Computed values

formula & symmetry & functional & remark & formation energy per atom [eV/atom] \\
\hline
MnFe2Ni2 & I4mm & MACE-MPA-0 (machine-learned potential) & - & 0.01 \\
AuCu3-type In3Y & Pm-3m & LDA & doubtful: it includes the strain energy of another functional's geometry & -0.51 \\
GaHSiSr & P3m1 & GGA-PBEsol & doubtful: it includes the strain energy of another functional's geometry & -0.46 \\
GeN4O2Si3 & P1 & MACE-MPA-0+D3(BJ) (machine-learned potential) & - & -1.53 \\